According to r2SCAN+rVV10, silver(I) dichromate in C2/m, No. 12 has a calculated density of 4.65 g/cc, a decomposition energy ΔEd (compound minus competing phases) of 7 meV atom⁻¹ and a cohesive energy per atom of 4.47 eV atom⁻¹. As measured, Ag2Cr2O7 (P-1) has a density of 4.77 g/cm³ (triclinic).